Calculated properties

- Fe4VSe5 (P21/m): r2SCAN+rVV10 (remark: the magnetic order is undecided) largest atom-resolved magnetic moment 3.13 μ_B, Js 0.00 T, magnitude of the spin polarization at the Fermi level 0.00 %, energy by which FM order is favored over the best competing order -232 meV per magnetic atom
- Sc4FeSe (#62): r2SCAN largest atom-resolved magnetic moment 2.24 μ_B, Js 0.00 T, magnitude of the spin polarization at the Fermi level 0.00 %, energy by which FM order is favored over the best competing order -44 meV per magnetic atom